crystal  space group  system  functional  remark  result
tetragonal MnC4N6  P42/mnm, No. 136  N-site P (P_N) (next to 1 C), substituted fraction x = 1/24  r2SCAN+rVV10  not the ground state  calculated widest gap near the Fermi level 2.308 eV; calculated gap between filled and empty levels 2.308 eV
monoclinic V2Sn3Te10  C2/m, No. 12  -  r²SCAN  doubtful  volume 30.9 Å³ per atom